First-principles data

Crystal & Symmetry & System & Method & Remark & Net magnetic moment [μB per atom] \\
\hline
Mn$_3$Rb$_2$O$_4$ & C2/c & - & DFT (r2SCAN) & - & 0.00 \\
NiFeP & P$\bar{6}$2m & - & TPSS & - & 0.41 \\
Pd$_2$Co & Cmcm & - & DFT (r2SCAN) & - & 0.94 \\
TlMoBr$_6$ & Fm$\bar{3}$m & - & WC & - & 0.12 \\
PdErAs$_2$ & P4/nmm & - & HISS & not the ground state & 0.59 \\
Cu$_3$CoNi$_4$O$_8$ & R$\bar{3}$m & on the lattice of Pd4CoCu3O8 & DFT (PBEsol) & doubtful & 0.15 \\
VMnIrRh & Pmmm & +3% biaxial strain in the (001) plane & DFT (PBEsol) & doubtful & 0.39 \\
MoMnP$_2$ & P6$_3$/mmc & - & DFT (LDA) & - & 0.29 \\